WRb2Br6 in C2/m, #12, (110) surface plane, RbBr3 termination above W; r2SCAN+U+rVV10; local magnetic moment of the topmost W atoms 1.39 μB
cubic double perovskite TaScBa2O6, Zr at the Sc position; r2SCAN with HSE06 band edges (remark: further charges may be stable); trap level Et − Ev (+1/0) 4.65 eV; trap depth Ec − Et (+1/0) 0.01 eV
InPt2La in P6_3/mmc, #194, (10-13) surface plane, In termination above LaPt2; r²SCAN; work function Φ 3.6 eV
ZrHfO4 in P2_1, #4, neutral O vacancy defect, 2a site (0.04, 0.25, 0.73), O-rich conditions; r²SCAN; unrelaxed formation energy E_f 6.52 eV; ΔM_tot 0.0 μB
Ag2HgSnSe3S in Cm, S vacancy; r2SCAN+rVV10 with HSE06 band edges (remark: further charges may be stable); trap level Et − Ev (+2/0) 0.15 eV; trap depth Ec − Et (+2/0) 0.45 eV
AlN, pair made of S at the N position and a N vacancy defect; HSE06; complex binding energy for Fermi energy at mid-gap (isolated defects minus complex) -0.35 eV; complex binding energy for Fermi energy at the conduction band edge (isolated defects minus complex) 1.69 eV; complex binding energy for neutral pair from neutral constituents (isolated defects minus complex) 1.74 eV
Ga2Si2O7 in P2_1/c, #14, Mg at the Ga position; r2SCAN with HSE06 band edges; zero-phonon transition energy for electron capture by the q = 0 defect 4.27 eV; relaxation energy for electron capture in charge state 0 1.56 eV; average vibrational quantum for electron capture by a centre of charge 0 73 meV; HR factor S, lower limit (e⁻ capture, charge state 0) 21.4; classical barrier for nonradiative electron capture in the 0 charge state 1.18 eV; free-to-bound emission peak (radiative electron capture, initial q = 0) 2.71 eV
YSc2AlC in P4/mmm, (101) surface, ending in YSc over ScAlC; r²SCAN; work function Φ 2.9 eV